First-principles data

the bands' velocities (r²SCAN, with PBEsol's spin-orbit correction) predicts that TiW<sub>7</sub> (P4/mmm, #123) has a plasma energy in r2SCAN, with any correction for spin-orbit coupling of 5.71 eV.
the bands' velocities (r²SCAN, with PBEsol's spin-orbit correction) predicts that BaTi<sub>2</sub>Ge<sub>2</sub>Te<sub>3</sub> (Cmcm, #63) (spin-orbit: if heavy) has a plasma energy in r2SCAN, with any correction for spin-orbit coupling of 2.34 eV.
the bands' velocities (r²SCAN, with PBEsol's spin-orbit correction) predicts that Mo<sub>5</sub>P<sub>4</sub>Te<sub>2</sub> (R3m, #160) (spin-orbit: if heavy) has a plasma energy in r2SCAN, with any correction for spin-orbit coupling of 3.09 eV.
the bands' velocities (r²SCAN, with PBEsol's spin-orbit correction) gives Na<sub>2</sub>ScIn<sub>3</sub>Te<sub>6</sub> (P-3m1, #164) (spin-orbit: if heavy) a plasma energy in r2SCAN, with any correction for spin-orbit coupling of 2.67 eV.
the bands' velocities (r²SCAN, with PBEsol's spin-orbit correction) predicts that 1T-SiTe2 (P-3m1) has a plasma energy in r2SCAN, with any correction for spin-orbit coupling of 3.14 eV.
the bands' velocities (r²SCAN, with PBEsol's spin-orbit correction) gives HfSiAs (P4/nmm, #129) (spin-orbit: if heavy) a plasma energy in r2SCAN, with any correction for spin-orbit coupling of 5.08 eV.
the bands' velocities (r²SCAN, with PBEsol's spin-orbit correction) predicts that Ta<sub>3</sub>Al<sub>2</sub>C (P4<sub>1</sub>32, #213) has a plasma energy in r2SCAN, with any correction for spin-orbit coupling of 1.94 eV.
the bands' velocities (r²SCAN, with PBEsol's spin-orbit correction) gives Hf<sub>2</sub>CBr<sub>2</sub> (P-3m1, #164) (spin-orbit: if heavy) a plasma energy in r2SCAN, with any correction for spin-orbit coupling of 2.00 eV.
the bands' velocities (r²SCAN, with PBEsol's spin-orbit correction) gives Ta<sub>3</sub>Ru (P4/mmm, #123) (spin-orbit: if heavy) a plasma energy in r2SCAN, with any correction for spin-orbit coupling of 5.18 eV.
the bands' velocities (r²SCAN, with PBEsol's spin-orbit correction) predicts that Hf2InP (P63/mmc) (spin-orbit: if heavy) has a plasma energy in r2SCAN, with any correction for spin-orbit coupling of 3.02 eV.
the bands' velocities (r²SCAN, with PBEsol's spin-orbit correction) gives Sc<sub>4</sub>Sb<sub>3</sub>Se (Cmmm, #65) a plasma energy in r2SCAN, with any correction for spin-orbit coupling of 3.46 eV.
the bands' velocities (r²SCAN, with PBEsol's spin-orbit correction) gives TaSn<sub>2</sub> (P6<sub>2</sub>22, #180) (spin-orbit: if heavy) a plasma energy in r2SCAN, with any correction for spin-orbit coupling of 2.98 eV.
the bands' velocities (r²SCAN, with PBEsol's spin-orbit correction) gives RbZn<sub>2</sub>Sb<sub>2</sub> (P-3m1, #164) a plasma energy in r2SCAN, with any correction for spin-orbit coupling of 3.03 eV.
the bands' velocities (r²SCAN, with PBEsol's spin-orbit correction) gives Sc<sub>2</sub>RhIr (P4/mmm, #123) (spin-orbit: if heavy) a plasma energy in r2SCAN, with any correction for spin-orbit coupling of 3.67 eV.
the bands' velocities (r²SCAN, with PBEsol's spin-orbit correction) gives Li<sub>4</sub>Pd<sub>3</sub>Pt (P-6m2, #187) (spin-orbit: if heavy) a plasma energy in r2SCAN, with any correction for spin-orbit coupling of 6.19 eV.
the bands' velocities (r²SCAN, with PBEsol's spin-orbit correction) gives L12 PtCu<sub>3</sub> (spin-orbit: if heavy) a plasma energy in r2SCAN, with any correction for spin-orbit coupling of 6.46 eV.
the bands' velocities (r²SCAN, with PBEsol's spin-orbit correction) gives HfTi<sub>2</sub>AlB<sub>8</sub> (P6/mmm, #191) (spin-orbit: if heavy) a plasma energy in r2SCAN, with any correction for spin-orbit coupling of 3.82 eV.
the bands' velocities (r²SCAN, with PBEsol's spin-orbit correction) predicts that TiTaC<sub>2</sub> (P4/mmm, #123) has a plasma energy in r2SCAN, with any correction for spin-orbit coupling of 6.35 eV.
the bands' velocities (r²SCAN, with PBEsol's spin-orbit correction) gives B1 HfN (spin-orbit: if heavy) a plasma energy in r2SCAN, with any correction for spin-orbit coupling of 9.17 eV.
the bands' velocities (r²SCAN, with PBEsol's spin-orbit correction) predicts that ZrTaB4 (R-3m) has a plasma energy in r2SCAN, with any correction for spin-orbit coupling of 3.62 eV.
the bands' velocities (r²SCAN, with PBEsol's spin-orbit correction) gives Hf<sub>4</sub>BeB<sub>7</sub> (P-6m2, #187) (spin-orbit: if heavy) a plasma energy in r2SCAN, with any correction for spin-orbit coupling of 5.09 eV.
the bands' velocities (r²SCAN, with PBEsol's spin-orbit correction) predicts that HfTaZnGa<sub>4</sub>Si (Pmm2, #25) (spin-orbit: if heavy) has a plasma energy in r2SCAN, with any correction for spin-orbit coupling of 3.32 eV.
the bands' velocities (r²SCAN, with PBEsol's spin-orbit correction) gives W<sub>2</sub>RhPt<sub>3</sub> (C2, #5) a plasma energy in r2SCAN, with any correction for spin-orbit coupling of 5.81 eV.
the bands' velocities (r²SCAN, with PBEsol's spin-orbit correction) predicts that HfAl<sub>3</sub> (P4/mmm, #123) has a plasma energy in r2SCAN, with any correction for spin-orbit coupling of 3.78 eV.
the bands' velocities (r²SCAN, with PBEsol's spin-orbit correction) gives Sc<sub>4</sub>As<sub>3</sub>Te (R-3m, #166) (spin-orbit: if heavy) a plasma energy in r2SCAN, with any correction for spin-orbit coupling of 2.61 eV.
the bands' velocities (r²SCAN, with PBEsol's spin-orbit correction) predicts that Ta6GaAl3 (Amm2) (spin-orbit: if heavy) has a plasma energy in r2SCAN, with any correction for spin-orbit coupling of 3.55 eV.
the bands' velocities (r²SCAN, with PBEsol's spin-orbit correction) predicts that MoRe<sub>2</sub>B (Cmcm, #63) (spin-orbit: if heavy) has a plasma energy in r2SCAN, with any correction for spin-orbit coupling of 3.70 eV.
the bands' velocities (r²SCAN, with PBEsol's spin-orbit correction) predicts that antifluorite Ir<sub>2</sub>P (spin-orbit: if heavy) has a plasma energy in r2SCAN, with any correction for spin-orbit coupling of 7.33 eV.
the bands' velocities (r²SCAN, with PBEsol's spin-orbit correction) predicts that HfTaB<sub>2</sub> (Amm2, #38) (spin-orbit: if heavy) has a plasma energy in r2SCAN, with any correction for spin-orbit coupling of 5.03 eV.
the bands' velocities (r²SCAN, with PBEsol's spin-orbit correction) predicts that V<sub>2</sub>MoRe (Fm-3m, #225) (spin-orbit: if heavy) has a plasma energy in r2SCAN, with any correction for spin-orbit coupling of 6.75 eV.
the bands' velocities (r²SCAN, with PBEsol's spin-orbit correction) gives Li3Pt4Ge (Cmmm) (spin-orbit: if heavy) a plasma energy in r2SCAN, with any correction for spin-orbit coupling of 5.02 eV.
the bands' velocities (r²SCAN, with PBEsol's spin-orbit correction) gives RbAuZn (P-3m1, #164) (spin-orbit: if heavy) a plasma energy in r2SCAN, with any correction for spin-orbit coupling of 3.93 eV.